Simulation summary

V2NiPt2Pd (space group Pmm2) by vdW-DF-cx => theoretical VBM–CBM gap 0.0 eV
Na2AgScCl6 (space group R-3) by HSE06+BSE => lowest direct exciton binding energy 1.093 eV, EX (lowest bright state) 3.841 eV, n_BSE(589 nm) 1.977